DFT results

With rev-vdW-DF2, we obtain for LiAuMoCl6 (R3) an electronic density of states near the Fermi level (within about 0.2 eV) of 0.550 states/eV per atom, a spin polarization P close to the Fermi level of 100 % and a maximum local spin moment of 1.655 μ_B. Calculations on 8H-SiC with HSE06@PBE yield a computed minimum vertical band gap of 3.906 eV. Measurements on SiC (3C, F-43m) find a smallest direct gap of 5.8 eV (X5v-X1c critical point transition, assigned with band calculation, reflectivity).